Task: estimate the HSE06 on r²SCAN+rVV10 geometries result for perovskite CaTiO3 with 1 Hf for Ti in 8 formula units (stress-free) (remark: not checked against measurements).
Answer: relative energy ΔE referenced to 0.875 perovskite CaTiO$_3$ and 0.125 perovskite CaHfO$_3$ 32.4 meV per formula unit